DFT results

HfNbSi2C4 (Pm), 1 + 1 superlattice by WC → density of states within about 0.4 eV of the Fermi level 0.285 states/eV per atom
LaCePt8 (P4/mmm), 1 + 1 superlattice by optPBE-vdW (remark: doubtful) → refractive index at 589 nm 3.526
lanthanum lutetium oxide (P2/m), 1 + 1 superlattice by PBEsol → hole mass (harmonic mean over directions) 1.773 m_e, shear modulus (Hill average) 45.29 GPa, Young's modulus (Hill average) 122.1 GPa, Poisson's ratio (Hill average) 0.347, longitudinal speed of sound in a polycrystal 4.812 km/s, transverse speed of sound in a polycrystal 2.326 km/s
GeSc2S2Te2 (Imm2) by PBEsol → energy of formation -1.04 eV per atom
HfTiNb4 (Amm2), 1 + 1 superlattice by HISS → theoretical band gap 0.00 eV
TiMoSe2Te2 (P3m1) by OFR2 → density of states within about 0.4 eV of the Fermi level 0.433 states/eV per atom
PdPtSi (P4/nmm) by r2SCAN → energy of formation -0.66 eV per atom
Mn2VSi (F-43m) by PBEsol (remark: doubtful) → energy of formation -0.29 eV per atom
TiCoNiAl2 (Pm), 1 + 1 superlattice by optPBE-vdW → density of states within about 0.4 eV of the Fermi level 0.927 states/eV per atom, spin polarisation near the Fermi level -9.21 %, largest spin moment on one atom 0.606 μB
SrCaNb2O6 (P4/mmm), 1 + 1 superlattice by PBEsol → density of states within about 0.4 eV of the Fermi level 0.248 states/eV per atom, shear modulus (Hill average) 77.03 GPa, Young's modulus (Hill average) 203.7 GPa, Poisson's ratio (Hill average) 0.322, longitudinal speed of sound in a polycrystal 7.435 km/s, transverse speed of sound in a polycrystal 3.808 km/s
Cr4Mn6AlIn (P4/mmm), 1 + 1 superlattice by SOGGA → energy of formation -0.04 eV per atom
TiCo (Pm-3m) by r2SCAN → theoretical band gap 0.00 eV [experiment: band gap = 0 eV (a metal, no gap)]
HfZr2N (Cmc21) by SevenNet-0 (machine-learned potential) → energy of formation -0.98 eV per atom
TaNbPt2Se6Te2 (P3m1), 1 + 1 superlattice by rVV10 → density of states within about 0.4 eV of the Fermi level 0.400 states/eV per atom
LiAu2 (Fd-3m) by PET-MAD-S 1.6 (machine-learned potential) → volume 19.1 Å³ per atom
NbRuCoPt (Pmmm) by r2SCAN → energy of formation -0.35 eV per atom